MACE-MPA-0 (machine-learned potential) run on BaSi2 in P6/mmm, +0.5% uniaxial strain along [11-20] finished: ΔE vs. the undeformed cell = 0.075 meV atom⁻¹, uniaxial stress (tension positive) = 0.193 GPa
DFT (PBEsol) run on BaAg2SiSe4 in I-42m, +1% biaxial strain in the (001) plane finished: ΔE vs. the undeformed cell = 1.353 meV atom⁻¹, mean in-plane stress (negative in compression) = 0.865 GPa
rVV10 run on In3GaSe4 in R3m, -0.8% uniaxial strain along [11-20] finished: ΔE vs. the undeformed cell = 0.319 meV atom⁻¹, uniaxial stress (tension positive) = -0.435 GPa
DFT (PBEsol) run on BeZnS2 in P3m1, -3% uniaxial strain along [1-100] finished: ΔE vs. the undeformed cell = 5.812 meV atom⁻¹, uniaxial stress (tension positive) = -3.502 GPa
DFT (PBEsol) run on Ga2AlB3N2P4 in Cm, +1.5% biaxial strain in the (001) plane finished: ΔE vs. the undeformed cell = 4.954 meV atom⁻¹, mean in-plane stress (negative in compression) = 3.971 GPa
Stillinger-Weber (force field) run on Hg3SeTe2 in I-4m2, -0.75% uniaxial strain along [100] finished: ΔE vs. the undeformed cell = 0.243 meV atom⁻¹, uniaxial stress (tension positive) = -0.326 GPa
BEEF-vdW run on RbHS in Cmcm, +2% biaxial strain in the (001) plane finished: ΔE vs. the undeformed cell = 1.241 meV atom⁻¹, mean in-plane stress (negative in compression) = 0.419 GPa
DFT (PBEsol) run on ordered Cs0.5K0.5BeBr3 in Cm, -1.5% biaxial strain in the (100) plane finished: ΔE vs. the undeformed cell = 1.707 meV atom⁻¹, mean in-plane stress (negative in compression) = -0.605 GPa
DFT (PBEsol) run on CuAl in Pm-3m, +2.4% biaxial strain in the (001) plane (remark: doubtful) finished: ΔE vs. the undeformed cell = -6.787 meV atom⁻¹
rVV10 run on Bi2Sb2S3Te3 in R-3m, +2.25% shear strain between [1-100] and [0001] finished: ΔE vs. the undeformed cell = 1.165 meV atom⁻¹, stress in shear = 0.559 GPa
rev-vdW-DF2 run on Cu2GaBTe4 in I-4, -0.5% uniaxial strain along [100] finished: ΔE vs. the undeformed cell = 0.082 meV atom⁻¹, uniaxial stress (tension positive) = -0.243 GPa
DFT (r2SCAN) run on Cd2Zn3S2Se3 in Imm2, -0.75% uniaxial strain along [010] finished: ΔE vs. the undeformed cell = 0.282 meV atom⁻¹, uniaxial stress (tension positive) = -0.513 GPa
sX-LDA run on tetradymite-type Sb2SeTe2 in R-3m, +6.75% shear strain between [1-100] and [0001] finished: ΔE vs. the undeformed cell = 7.435 meV atom⁻¹, stress in shear = 0.925 GPa
DFT (PBEsol) run on Al3GaSb2Bi2 in Fmm2, -1% uniaxial strain along [010] finished: ΔE vs. the undeformed cell = 0.678 meV atom⁻¹, uniaxial stress (tension positive) = -0.717 GPa
rVV10 run on Sn3GeS2Se6 in P3m1, +1.2% uniaxial strain along [1-100] finished: ΔE vs. the undeformed cell = 0.902 meV atom⁻¹, uniaxial stress (tension positive) = 0.919 GPa
PET-OMat-S+D3(BJ) (machine-learned potential) run on InCl2Br in C2/m, +3% shear strain between [010] and [001] finished: ΔE vs. the undeformed cell = 0.604 meV atom⁻¹, stress in shear = 0.222 GPa
DFT (r2SCAN) run on CaAl2O4 in P21/m, -2.4% uniaxial strain along [100] finished: ΔE vs. the undeformed cell = 7.882 meV atom⁻¹, uniaxial stress (tension positive) = -10.34 GPa
PET-OMat-S (machine-learned potential) run on Si2CGe in P3m1, +2.4% biaxial strain in the (0001) plane finished: ΔE vs. the undeformed cell = 8.319 meV atom⁻¹, mean in-plane stress (negative in compression) = 3.511 GPa
AM05 run on AgInGeSe4 in I-4, +0.5% uniaxial strain along [001] finished: ΔE vs. the undeformed cell = 0.053 meV atom⁻¹, uniaxial stress (tension positive) = 0.142 GPa
vdW-DF-cx run on ordered In0.8Ga0.2P0.4Sb0.6 in R3m, +1.6% biaxial strain in the (0001) plane finished: ΔE vs. the undeformed cell = 4.787 meV atom⁻¹, mean in-plane stress (negative in compression) = 1.515 GPa
PET-OMAD-S (machine-learned potential) run on MgTe in F-43m, -2% uniaxial strain along [110] finished: ΔE vs. the undeformed cell = 1.152 meV atom⁻¹, uniaxial stress (tension positive) = -0.575 GPa
PET-OMAD-S (machine-learned potential) run on Hf2Ge in I4/mcm, +1.5% shear strain between [001] and [110] finished: ΔE vs. the undeformed cell = 1.078 meV atom⁻¹, stress in shear = 1.233 GPa
vdW-DF2 run on CaAgRhH6 in F-43m, -1.5% uniaxial strain along [001] finished: ΔE vs. the undeformed cell = 0.492 meV atom⁻¹, uniaxial stress (tension positive) = -0.868 GPa
PET-OMAD-S (machine-learned potential) run on double perovskite MgLa2GeO6, +3% uniaxial strain along [11-20], other dimensions held finished: ΔE vs. the undeformed cell = 6.591 meV atom⁻¹, uniaxial stress (tension positive) = 5.929 GPa
DFT (LDA) run on scheelite-type CaMoO4 in I41/a, +2% uniaxial strain along [001] finished: ΔE vs. the undeformed cell = 1.725 meV atom⁻¹, uniaxial stress (tension positive) = 2.214 GPa
OFR2 run on ordered CdSn0.5Ge0.5P2 in I-4, +3.6% biaxial strain in the (100) plane, other dimensions held finished: ΔE vs. the undeformed cell = 26.47 meV atom⁻¹, mean in-plane stress (negative in compression) = 4.665 GPa
MACE-MPA-0+D3(BJ) (machine-learned potential) run on GeSe2O6 in P21/c, +1% biaxial strain in the (100) plane, other dimensions held (remark: doubtful: it relaxed to a cell whose proportions differ from the given one's by over 8%) finished: ΔE vs. the undeformed cell = 0.746 meV atom⁻¹, mean in-plane stress (negative in compression) = 0.835 GPa
DFT (r2SCAN) run on TaNbCuAl3 in R3m, -2% uniaxial strain along [1-100] finished: ΔE vs. the undeformed cell = 5.929 meV atom⁻¹, uniaxial stress (tension positive) = -6.413 GPa
DFT (r2SCAN) run on BeZn4SeTe4 in Imm2, +0.75% biaxial strain in the (001) plane finished: ΔE vs. the undeformed cell = 0.696 meV atom⁻¹, mean in-plane stress (negative in compression) = 0.562 GPa
DFT (LDA) run on ordered Cd0.5Zn0.5Se in P-4m2, +2% biaxial strain in the (001) plane, other dimensions held finished: ΔE vs. the undeformed cell = 7.970 meV atom⁻¹, mean in-plane stress (negative in compression) = 2.517 GPa
SevenNet-0 (machine-learned potential) run on zinc-blende CdSe, +3% uniaxial strain along [111] finished: ΔE vs. the undeformed cell = 3.996 meV atom⁻¹, uniaxial stress (tension positive) = 1.455 GPa
MACE-MPA-0 (machine-learned potential) run on α-SnS, -1.2% biaxial strain in the (010) plane finished: ΔE vs. the undeformed cell = 0.718 meV atom⁻¹, mean in-plane stress (negative in compression) = -0.387 GPa